Calculated properties

1. CH3CHCHC adsorbed on Si-terminated C49-TiSi2(021) (axes a < c < b): rev-vdW-DF2 net adsorbate charge (Bader partitioning of the electron density) -1.77 e, adsorption-induced work function change at a coverage of one adsorbate per 1.36 nm² -0.31 eV, harmonic ν_max of the adsorbate 3005 1/cm
2. amorphous In-Ga-Zn oxide (In:Ga:Zn = 1:1:2), 14 O atoms (those within 4 Å of the defect) at an O vacancy holding one H (charge -1; as H on metal; the missing O was bonded to 2 In and 2 Zn; nearest metals Zn at 1.6 Å, In at 1.9 Å, Zn at 2.3 Å, In at 2.8 Å and Zn at 3.5 Å): r2SCAN meta-GGA (remark: not checked against measurements; a learned potential made the glass; metals trap two of the electrons, and in HSE06 such forms are almost never as stable as charge +1; without the cell's charged background, about 0.2 eV higher per unit of positive charge) site-averaged initial-state O 1s CLBE shift relative to the same sites without the defect 0.03 eV
3. gaseous ClF4, name: chlorine tetrafluoride: binary-encounter-Bethe (BEB) theory on Hartree-Fock orbitals with an ωB97M-V threshold (remark: not checked against measurements) maximum total electron ionization cross section σ_max 6.41 Å², electron impact energy at maximum σ_ion 122 eV
4. gas-phase dissociation Mo(NtBu)2(NMe2) → Mo(NtBu)2 + NMe2: B2GP-PLYP-D3(BJ)//ωB97X-D3(BJ) (remark: not checked against measurements; a ground state's spin is unsure) bond dissociation energy at 0 K 3.84 eV
5. CuAu-I ordered InGaAs2 (space group P-4m2, no. 115), Y_Ga defect, In and Ga in alternate (001) planes (the real alloy is mostly random), charge 0, atom: Ga with 4 As at 2.43 to 2.49 Å, 4.3 Å from the defect: HSE06 ΔSCF on r2SCAN geometries (remark: such values missed their lab check, which had only other elements; one k-point can split like atoms by about 0.3 eV) Ga 2p BE shift vs. pristine crystal -0.03 eV
6. gas-phase dissociative electron attachment e⁻ + tBuI → tBu + I⁻, parent molecule: tert-butyl iodide: B2GP-PLYP-D3(BJ)//ωB97X-D3(BJ) (remark: not checked against measurements) thermochemical threshold at 0 K -0.66 eV
7. reaction of aqueous OH⁻ with Si(OSiH3)3-H (a cluster model of the native oxide on silicon) that breaks the Si-H bond, plus 3 explicit H2O, etchant conc. 1 M, proceeding associatively: ωB97M-V/SMD//B3LYP-D4 (remark: this method missed its lab check) Gibbs energy of activation at 25 °C taken as the largest increase from the reactants or any preceding minimum 46.2 kJ mol⁻¹, base-10 logarithm of the per-bond Eyring rate in s⁻¹ at 25 °C and an etchant concentration of 1 mol L⁻¹ 4.7, log_10 of the per-bond second-order Eyring rate constant (M⁻¹ s⁻¹) at 25 °C in the dilute limit 4.7
8. tetragonal ZrCuSi2 (space group P4/nmm, no. 129), at the r2SCAN equilibrium geometry: r2SCAN meta-GGA ballistic conductance per unit area across the (001) plane 0.371 ×10¹⁵ S/m², ballistic conductance per unit area across the (100) plane 0.543 ×10¹⁵ S/m², ballistic conductance per unit area across the (110) plane 0.498 ×10¹⁵ S/m², ballistic conductance per unit area across the (101) plane 0.534 ×10¹⁵ S/m², ballistic conductance per unit area across the (111) plane 0.499 ×10¹⁵ S/m²
9. a free-standing (110) film of 6 cation layers cut from tetragonal (P42/nmc) HfO2, indexed on a 3.6 × 3.6 × 5.2 Å cell, 2×1 cell, bare, held to its symmetry: PBEsol on r2SCAN+rVV10 geometries (remark: not checked against measurements) E(parent bulk) − E(monoclinic P21/c bulk) 134.8 meV per cation
10. free-standing Hf0.5Zr0.5O2 slab (parent phase: tetragonal P42/nmc, orientation: (100), cation layers: 8), indices based on a 3.6 × 3.6 × 5.2 Å unit cell, layered Hf/Zr ordering, 3 adsorbed H2O per face, 37 Å² surface cell: r2SCAN+rVV10 (remark: not checked against measurements; it may have no barrier to the lower form; only metastable) mean d(M–O_3c) at the surface 2.11 Å, Bader partial charge averaged over surface oxygen atoms bridging 3 cations -1.32 e, average bond length of surface OH bonded to 1 metal atom 2.05 Å, mean Bader charge of surface μ_1-OH -0.69 e, mean metal–ligand bond length of surface OH species attached to 2 metal centres 2.23 Å, average Bader charge of surface OH bonded to 2 cations -0.71 e
11. clean (0001) surface of cobalt, C atom (in C2H5S; bonded to 2 H, C and S) of the adsorbed product of the step EtSH → SEt* + H* (EtSH dissociates at a bond to H), adsorbed at an areal density of 1.19/nm²: PBEsol ΔSCF on r2SCAN+rVV10 geometries (remark: not checked against measurements; the product may have lower forms) core-level C 1s binding-energy shift (relative to C bonded to 2 H, C and S in gaseous EtSH, after adding the adsorbate-free surface's work function) -1.66 eV
12. zinc-blende AlAs (space group F-43m), C on Al's site, charge +1, no free-carrier scattering: PBEsol (partly with r2SCAN force constants) + T-matrix and Boltzmann transport (remark: the same calculation in r2SCAN missed its lab check on dopants that give free carriers; the defect's scattering is probably a little low) lattice thermal conductivity (LTC) with 1 × 10^17 defects/cm^3 at T = 300 K 70.4 W m-1 K-1, lattice thermal conductivity (LTC) with 1 × 10^18 defects/cm^3 at T = 300 K 69.6 W m-1 K-1, lattice heat conductivity for 1 × 10¹⁹ defects per cubic centimeter at 300 K 62.5 W m-1 K-1, lattice heat conductivity for 1 × 10²⁰ defects per cubic centimetre at 300 K 39.4 W m-1 K-1, lattice thermal conductivity (LTC) with 1 × 10^21 defects/cm^3 at T = 300 K 17.9 W m-1 K-1
13. the reaction CH3NH2* → CH3* + NH2* on Si-terminated TaSi2(10-12): harmonic transition-state theory on r2SCAN+rVV10//rev-vdW-DF2 (remark: the same calculation in rev-vdW-DF2 missed its lab check on barriers) log10 k_fwd (s⁻¹) at 200 °C -1.0, log10 k_fwd (s⁻¹) at 300 °C 1.7, log10 k_fwd (s⁻¹) at 400 °C 3.7, log10 of the reverse rate constant in s⁻¹ at 300 °C, per site at unit coverages -11.5, log10 of the reaction probability per incident gas molecule at 300 °C -6.0
14. Si–O bond cleavage in Si(OSiH3)(OH)2-OSiH3 (SiO2 cluster model) by HF2⁻ and NH4⁺ in aqueous solution, microsolvated by 3 additional H2O, c(preassociated etchant) = 1 mol/L, associative path: ωB97M-V/SMD//B3LYP-D4 (remark: this method missed its lab check) ΔE_elec of the reactant complex vs. separated reactants -48.6 kJ mol⁻¹, TS1 electronic energy relative to the free reactants (Si-F bond forms) -22.7 kJ mol⁻¹, electronic energy of the first intermediate (adduct) relative to the separated reactants -42.6 kJ mol⁻¹, ΔE(TS2, H transfer) relative to separated reactants -35.3 kJ mol⁻¹, electronic energy of the addition intermediate Int2 relative to the separated-reactant asymptote -42.9 kJ mol⁻¹, E_elec(TS3, Si–O cleavage) − ΣE_elec(isolated reactants) -40.1 kJ mol⁻¹
15. Σ3 (11-1)/(-1-15)[1-10] asymmetric tilt grain boundary in rock-salt TiN: r2SCAN + Landauer transport (remark: this method missed its lab check on pure metals' clean boundaries; a lower structure may exist; may not be converged) areal resistance 1.83 fΩ m², mean electron reflectance with the (11-1) grain as the incident side 71.3 %, mean electron reflectance with the (-1-15) grain as the incident side 67.8 %, Landauer conductance divided by cross-sectional area 0.3798 ×10¹⁵ S/m²
16. surface reaction Si2H6_ad → SiH3SiH2_ad + H_ad on Si-terminated MoSi2(112) (tetragonal phase) in the presence of 12.1 coadsorbed O per nm², in-plane cell area 1.24 nm²: optB88-vdW//rev-vdW-DF2 (remark: the same calculation in rev-vdW-DF2 missed its lab check on clean surfaces' barriers; the surface itself rearranges; the layer has a lower arrangement that the search missed; may include a further rebuilding of the surface) activation barrier relative to the adsorbed reactant 1.25 eV, reverse activation energy relative to the separately adsorbed products 1.35 eV
17. t-phase ZrO2 (space group P42/nmc) with 6.25 cation% Si, film constrained in plane to the (111) net of the polar phase, biaxially strained by 0%, own lowest-energy orientation, alloy modeled by one Zr30Si2O64 SQS: DFT (PBEsol) (remark: the same calculation in r2SCAN+rVV10 missed its lab check) relative energy with respect to the ferroelectric Pca2_1 film -27.2 meV per formula unit
18. wurtzite ZnO (space group P63mc), Er on Zn's site: HSE06 + a hydrogenic model with r2SCAN's band mass (remark: the host's gap may be too narrow; this method missed its lab check; 4f levels left out) charge-state transition level (+/0) referenced to the VBM 2.51 eV, charge-state transition level (+/0) under the CBM 0.03 eV
19. Ta(HBr)(NH2)Br4(ads) → Ta(NH2)Br4(ads) + HBr(ads) on ε-TaN(10-11) (N termination): harmonic transition-state theory on rev-vdW-DF2 (remark: this method missed its lab check on barriers; only an estimate, as no saddle converged; a reactant or product has no intact minimum; further bonds break past the saddle) log10 k_fwd (s⁻¹) at 200 °C 12.4, log10 k_fwd (s⁻¹) at 300 °C 12.4, log10 k_fwd (s⁻¹) at 400 °C 12.4
20. anatase TiO2 (space group I41/amd), Hf on Ti's site, with the pure elements as reservoirs: r2SCAN with HSE06 band edges (remark: not checked against measurements) formation energy with the Fermi level at midgap -0.98 eV, equilibrium charge state for a mid-gap Fermi level 0.00 e
21. isolated Ir adatom at an Ni-alloyed B-type step edge on Ir(111) (Ni in alternate edge sites): r2SCAN+rVV10 (remark: this method missed its lab check on metal adatoms; the adatom is metastable, as it's lower once it enters or rearranges the surface; the slab's magnetism may be an artefact; the added element's arrangement is assumed) adsorption energy at the step foot, relative to the free atom (negative = bound) -6.440 eV
22. orthorhombic NiSi (space group Pnma, no. 62), Si on Ni's site paired with one Ni vacancy: r2SCAN meta-GGA (remark: not checked against measurements; a lower path may exist) migration volume along b 6.4 Å3, effective attempt frequency ν* from the Vineyard formula, b direction 21 THz, magnitude of the imaginary frequency at the saddle point along b 4.0 THz
23. hexagonal AlN (space group P6_3mc, no. 186), WZ, [0001] tension, other σij = 0: DFT (PBEsol) true axial stress σt under 15% tensile strain 40.8 GPa, true axial stress σt under 16.4% tensile strain 41.1 GPa, true axial stress σt under 17.5% tensile strain 41.0 GPa, true axial stress σt under 18.8% tensile strain 39.4 GPa, true axial stress σt under 20% tensile strain 37.3 GPa
24. head-to-tail 90° (101) domain wall in tetragonal PbTiO3 containing a substitutional Ta_Ti defect, defect charge +1, position (0.5, 0.5, 0.5) in the cell of the nonpolar reference structure, wall area per defect 89 Å²: PBEsol on r2SCAN+rVV10 geometries (remark: not checked against measurements; the periodic cell distorts the wall's potential step; uncorrected for its images' field, which can attract the wall; a lower bound) overall DW propagation barrier across the defect site (easier direction) 0.128 eV, overall energy barrier for the domain wall to pass the defect, harder direction 0.158 eV
25. a-In2O3, O atom (bonded to 3 In; 2.99 Å from the defect) at interstitial H (charge -1; as a hydroxyl; nearest metals In at 2.6 Å, In at 2.7 Å, In at 2.7 Å, In at 3.2 Å and In at 3.2 Å): r2SCAN meta-GGA (remark: such values missed their lab check; a learned potential made the glass; it may ionize in a larger cell; metals trap two of the electrons, and in HSE06 such forms are almost never as stable as charge +1; includes a lasting rearrangement of the glass) electric quadrupole coupling constant C_Q of the O-17 nucleus 3.47 MHz, quadrupole asymmetry parameter η 0.29
26. CH3C(CH3)NH adspecies on the Si termination of Mo3Si(110): RPBE//rev-vdW-DF2 (remark: the same calculation in rev-vdW-DF2 missed its lab check) chemisorption or physisorption energy (negative if bound) -0.27 eV, formation energy relative to CH4(g), NH3(g) and H2(g) 3.20 eV
27. HCl on bare (11-20)-oriented 4H-SiC, coverage 0.93 per nm², reacted: split into Cl (on Si) and H (on C), 1 Cl-H bond opened: r2SCAN+rVV10 (remark: this method missed its lab check; other products may be lower) reaction energy for chemisorption from the gas, with reaction at the surface (negative = exothermic) -3.34 eV
28. amorphous 2:1:3 indium-gallium-zinc oxide, Zn atom (neighbours O at 1.92, 1.95, 2.01 and 2.10 Å; H at 1.74 Å; nearest metal Zn at 2.64 Å; 1.74 Å from the defect) at interstitial H (charge 0; as H on metal; nearest metals Zn at 1.6 Å, Zn at 1.7 Å, Zn at 1.9 Å, Zn at 3.2 Å and Zn at 3.2 Å): LAK on r2SCAN geometries (remark: a learned potential made the glass; the structure isn't a minimum in HSE06; the isotropic part lacks core polarization; this form is never the stable one in HSE06) isotropic ⁶⁷Zn hyperfine coupling constant -43.0 MHz, principal ⁶⁷Zn hyperfine coupling constant of smallest magnitude -34.7 MHz, principal ⁶⁷Zn hyperfine coupling constant of intermediate magnitude -34.9 MHz, ⁶⁷Zn HFC tensor principal value of greatest magnitude -59.4 MHz
29. gaseous HfCl, name: hafnium monochloride: B2GP-PLYP-D3(BJ)//ωB97X-D3(BJ) (remark: not checked against measurements; spin-contaminated; not a one-electron transition, so may not be a spectrum's first strong band) vertical electron affinity 0.36 eV
30. amorphous InGaZnO4 of low density (4.75 g/cm³), O atom (bonded to 2 In and 1 Ga; to 3 In and 1 Ga without the defect; 3.24 Å from the defect) at an O vacancy holding one H (charge -1; as H on metal; the missing O was bonded to 2 In, 1 Ga and 1 Zn; nearest metals Zn at 2.1 Å, Ga at 2.2 Å, In at 2.6 Å, Ga at 3.2 Å and In at 3.2 Å): r2SCAN meta-GGA (remark: such values missed their lab check; a learned potential made the glass; it may ionize in a larger cell; metals trap two of the electrons, and in HSE06 such forms are almost never as stable as charge +1; includes a lasting rearrangement of the glass) electric quadrupole coupling constant C_Q of the O-17 nucleus 2.22 MHz, quadrupole asymmetry parameter η 0.85
31. gas-phase dissociative ionization e⁻ + InMe2(nBu) → InMe2 + nBu⁺ (rearranged) + 2 e⁻: ωB97M-V//ωB97X-D3(BJ) (remark: not checked against measurements) thermochemical threshold at 0 K 9.52 eV
32. rutile TiO2 supercell (8 formula units) with 1 Si substituting for Ti, C2/m film in (001) orientation, strained -2% along both in-plane directions: DFT (PBEsol) (remark: not checked against measurements) frequency of the lowest optical mode at Γ in the 24-atom cell without LO-TO splitting 68 1/cm, frequency of the highest zone-center optical mode (24 atoms per cell, no LO/TO splitting) 846 1/cm